## wurtzite aluminum nitride (space group P63mc, #186), Ge incorporated on the Al sublattice adjacent to Sc incorporated on the Al sublattice, charge -1, atom: Sc with 4 N at 1.99 to 2.14 Å, part of the defect
DFT-r2SCAN results
ground-state q_Bader(Sc): 1.83 e